Simulation summary

## gallium selenide, sheet
DFT-PBE results
average in-plane Young's modulus of the sheet: 66.24 N/m

## Bi₂Se₂Te, sheet
PET-OMat-S (machine-learned potential) results
average in-plane Young's modulus of the sheet: 44.33 N/m

## GeS₆Sn₂, sheet
PET-OMat-S (machine-learned potential) results
average in-plane Young's modulus of the sheet: 67.48 N/m

## GeS₄Sb₂, sheet
DFT-PBE results
average in-plane Young's modulus of the sheet: 81.79 N/m